Calculated properties

theta-Al2O3 (C2/m), Si on Al's site next to a vacancy of O, charge 0, spin 1/2, on the Al site with 4 O at a mean 1.77 Å and the O site with 3 Al at a mean 1.79 Å, about C1 symmetry, nucleus: O with 1 Si at 1.70 Å and 2 Al at 1.88 to 1.94 Å, 4.27 Å from the atom with the most spin | HSE06 hybrid DFT (remark: the sign means little, as η is near 1) | C$_Q$(¹⁷O): -3.30 MHz | quadrupolar asymmetry parameter η$_Q$: 0.96